the Si-terminated fluorite CoSi2(111) / one sheet of h-BN / Si-terminated fluorite CoSi2(111) junction (listed from the bottom up, matched at 4:9:4 surface cells, close-packed rows parallel, the two leads twinned, taking the sheet's zigzag rows) was studied in vdW-DF-cx (remark: the same calculation in r2SCAN missed its lab check; an idealized interface), where its work of adhesion (between the h-BN and the upper CoSi2) equals 0.38 J/m².